DFT results

Task: estimate the DD-PBE0 on HSE06 geometries result for the (S(Si)–Pt(Si)) defect complex in silicon-I (charge -1, spin 1/2, about Cs symmetry, nucleus: Si with 4 Si at 2.36 to 2.37 Å, 3.83 Å from the atom with the most spin, mean of 2 alike) (remark: this charge is never the stable one; the isotropic part lacks core polarization).
Answer: Si-29 contact hyperfine constant -39.8 MHz and ²⁹Si dipolar hyperfine coupling T (A∥ = a_iso + 2T) -3.69 MHz

Q: What does r²SCAN on HSE06 geometries give for the point defect Ru(Si) in 3C-silicon carbide (3C polytype, charge +1, spin 1/2, about D2d symmetry, nucleus: Si with 4 C at 1.88 to 1.92 Å, 3.11 Å from the atom with the most spin, mean of 4 alike) (remark: the isotropic part lacks core polarization)?
A: The Si-29 contact hyperfine constant is -37.9 MHz and the ²⁹Si dipolar hyperfine coupling T (A∥ = a_iso + 2T) is -4.70 MHz.